Calculated properties

formula & symmetry & case & theory & remark & result & measured \\
\hline
Mg2CoH7 & Fm-3m & spin-paired calculation & DFT-r2SCAN & - & volume 6.5 Å3/atom & - \\
Pb2TeCl2 & P-3m1 & - & r2SCAN+rVV10 & - & volume 30.9 Å3/atom & - \\
2H-MoSe2 & P63/mmc & - & r2SCAN+D4 & - & volume 21.3 Å3/atom & - \\
LaAlO3 & I4/mcm & - & DFT-PBE & - & formation enthalpy -3.27 eV/atom & LaAlO3 (perovskite, R-3c): formation enthalpy -1801.6 kJ/mol (298 K) \\
LuInN2 & R-3m & gap: HSE06, wavelength: 589, thickness: 500 & r2SCAN with independent particles and HSE06's gap, where absorption reaches 1 per μm & by direct transitions alone, 0.33 eV above the indirect gap & photon energy at which the absorption coefficient reaches 1 μm⁻¹ 2.87 eV & - \\
ZrMoGe & I4/mmm & - & DFT-r2SCAN & - & volume 17.7 Å3/atom & - \\
LiCaPt2Cd & Pmmn & - & DFT-r2SCAN & - & net magnetization 0.00 μB/atom & - \\
BiSn2S2Br3 & Cmc21 & - & r2SCAN+rVV10 & - & formation enthalpy -0.67 eV/atom & - \\